Calculated properties

- Ge2VSbTe5 in P3m1, +1.6% biaxial strain in the (0001) plane: rev-vdW-DF2 net magnetic moment 0.2 μB/atom
- Pt₄V₂Nb₂O₁₃ in Imm2, no. 44: r2SCAN net magnetic moment 0.1 μB/atom
- L12 Fe₃Ga: WC net magnetic moment 1.8 μB/atom
- GdScTe₂ in R-3m, no. 166, uniaxial strain ∥ [1-100]: +0.8%: r2SCAN net magnetic moment 1.7 μB/atom
- Sr₂CeWS₆ in P4/mmm, no. 123, pressurized to 8 GPa: LDA (VWN) (remark: doubtful) net magnetic moment 0.0 μB/atom
- NiCr2PtO6 in Cmmm: PBE+U net magnetic moment 0.6 μB/atom
- Ca₂V₂Ta₂O₉ in P-3c1, no. 165: r2SCAN net magnetic moment 0.0 μB/atom
- WVO₄ in I-4m2, no. 119, input structure in space group I-4m2: LAK net magnetic moment 0.5 μB/atom
- L12 Fe3Pd in Pm-3m, at 3 GPa: PBEsol net magnetic moment 2.1 μB/atom
- Na₂InCrO₄ in C2/m, no. 12, +1.5% (001) biaxial strain: PBE+U net magnetic moment 0.4 μB/atom
- RuNiCo₂ in P4/mmm, no. 123: LAK net magnetic moment 1.6 μB/atom
- Tl₂NiVO₄ in Imma, no. 74: r2SCAN net magnetic moment 0.4 μB/atom